Calculated properties

Q: What does ωB97X-D3(BJ) give for gaseous Hf(NMe2)3(OAc) (name: (acetato)tris(dimethylamido)hafnium)?
A: The smallest N-Hf-O angle is 86 degrees, the largest N-Hf-O angle is 144 degrees and the O-Hf-O angle is 58 degrees.